| Compound | Symmetry | Case | Theory | Remark | Result | expt. |
|---|---|---|---|---|---|---|
| Ba2MnB2O6 | C2/m | - | DFT-PBEsol | not the ground state | volume 12.7 Å³ per atom | - |
| WRu3 | I4/mmm | (100) surface, 7.6 Å film | DFT-r2SCAN | - | density of states within about 0.2 eV of the Fermi energy 1.016 states/eV per atom | - |
| Ir13AuRh2 | C2 | far pair | DFT-r2SCAN | - | minimum Au–Au separation 4.717 Å | - |
| Cs2AgCuO4 | Amm2 | (010) surface, 7.8 Å film | DFT-PBEsol | - | EA 3.23 eV | - |
| La2Cu2O5(100) surface | Pbam | 5.4 Å film | SevenNet-l3i5 (machine-learned potential) | - | specific surface energy 1.24 J/m2 | - |
| La3Pt3P2 | Cmcm | - | DFT-r2SCAN | - | a 4.162 Å; length of lattice vector b 11.16 Å; length of lattice vector c 15.62 Å; D_calc 9.737 g/cm^3; mean nearest-neighbour (NN) spacing 2.695 Å; shortest nearest-neighbor distance 2.402 Å | - |
| Hg5SSeTe3 | Cm | chlorine dopant on a tellurium site (ClTe) (site 3 of 3), 1 in 9 | DFT-PBEsol | doubtful: the moment doesn't fit the electron count, so bands are partly filled on this k-mesh | theoretical energy separation between the highest filled and lowest empty states 0.000 eV | - |
| In2AlAsSb2 | P1 | - | DFT-r2SCAN | doubtful | index of refraction n for 589 nm light 4.250 | - |
| 2H β-gallium(II) selenide | - | nickel dopant on a gallium site (NiGa), 1 in 16 | PBEsol+DMFT | - | largest long-lived d-shell local moment in the paramagnetic state 0.614 μB; maximum equal-time d-shell moment 1.053 μB | - |
| NpAsS(100) surface | P4/nmm | 7.6 Å film | DFT-PBEsol | - | spin polarization near the Fermi level 88.39 %; maximum spin magnetic moment on a single atom 3.360 μB | - |
| EuTa2O6 | P4/mmm | neutral interstitial lithium (Li_i), 36-atom cell | DFT-PBEsol | - | largest host-atom relaxation distance 0.229 Å | - |
| Rh2CoAl4 | P4/mmm | neutral Al vacancy, 28-atom cell, from the pure elements | MS0 | doubtful: it includes the strain energy of another functional's geometry | ΔEf 2.66 eV | - |
| Cd2MnSbO6 | C2/m | Zn substituting for Cd, 1 in 8 | DFT-PBEsol | not the ground state | substitution energy -0.27 eV | - |
| SnGe2Te3 | P3m1 | neutral interstitial oxygen (O_i), 24-atom cell, from the pure elements | DFT-HSE06 | doubtful: it includes the strain energy of another functional's geometry | ΔEf -0.27 eV | - |
| CuInSnTe4 | I-4 | - | DFT-r2SCAN | - | volume 33.2 Å³ per atom | - |
| Ca2Ni3CuSi2 | P3m1 | neutral antisite silicon on the copper sublattice (SiCu), 32-atom cell | DFT-HSE06 | - | density of states within about 0.4 eV of the Fermi energy 0.344 states/eV per atom | - |
| NiAs-type aluminum arsenide | P6_3/mmc | tin dopant on an aluminum site (SnAl), 1 in 18 | DFT-r2SCAN | - | a 3.773 Å; length of lattice vector c 5.977 Å; average distance from the impurity site to the 6 nearest atoms 2.738 Å; per-atom volume change ΔV/V0 1.881 % | - |
| ZrNb2N(100) surface | P4/nmm | 9.8 Å film | r2SCAN+SOC | doubtful: it includes the strain energy of another functional's geometry | specific surface energy 2.41 J/m2 | - |
| BaSrAu4 | P6/mmm | - | PET-OMat-S (machine-learned potential) | - | volume 27.8 Å³ per atom | - |
| RuNi7 | Fm-3m | cobalt dopant on a ruthenium site (CoRu), 1 in 4 | MACE-MPA-0 (machine-learned potential) | - | substitution energy -0.55 eV | - |
| dihafnium nitride(001) surface | Pnnm | 4.8 Å film | HISS+SOC | - | theoretical Eg 0.00 eV | - |
| NiSe | - | (110) film, about 9 Å thick, with S for the outermost Se | PBEsol+DMFT | - | largest long-lived d-shell local moment in the paramagnetic state 0.621 μB; maximum equal-time d-shell moment 1.095 μB; QP mass enhancement 2.290 | - |
| Zr4NiGe | I422 | tin dopant on a germanium site (SnGe), 1 in 4 | DFT-r2SCAN | - | a 6.641 Å; length of lattice vector c 5.342 Å; average distance from the impurity site to the 10 nearest atoms 2.871 Å; per-atom volume change ΔV/V0 1.902 % | - |
| YScGa2O6 | P-3 | - | DFT-r2SCAN | - | ΔHf -3.02 eV atom⁻¹ | - |
| InSn3 | P-6m2 | - | MS1 | doubtful: it includes the strain energy of another functional's geometry | ΔHf 0.03 eV atom⁻¹ | - |
| WCoPt2 | I4/mmm | - | MACE-MPA-0 (machine-learned potential) | - | softest optical mode frequency at q = 0 (negative if unstable) 83.95 cm⁻¹ | - |
| PbSe3 | Pnma | antimony dopant on a selenium site (SbSe) (2-fold site), 1 in 24 | DFT-r2SCAN | - | net spin magnetisation per cell 0.926 μB; maximum spin magnetic moment on a single atom 0.240 μB | - |
| 4H-elemental silver(10-11) surface | P6_3/mmc | 6.6 Å film | DFT-HSE06 | doubtful: it includes the strain energy of another functional's geometry | specific surface energy 0.84 J/m2 | Ag (Fm-3m): mean surface energy 1.14 J/m² (crystal-vapour) |
| Pd14BiPbAs4 | Cmmm | - | MACE-MPA-0 (machine-learned potential) | - | bulk elastic modulus 116 GPa | - |
| rubidium silanide | P2_1/m | neutral missing hydrogen atom (VH) (site 1 of 2), 30-atom cell, from the pure elements | DFT-HSE06 | doubtful: it includes the strain energy of another functional's geometry | ΔEf 1.16 eV | - |
| LaZnPS | R-3m | (11-20) surface, 8.6 Å film | HISS | - | EA 2.42 eV | - |
| Ba5Au2O8 | I4/mmm | zinc dopant on a gold site (ZnAu), 1 in 4 | PBEsol+D3(BJ) | - | net spin magnetisation per cell 0.991 μB; maximum spin magnetic moment on a single atom 0.207 μB | - |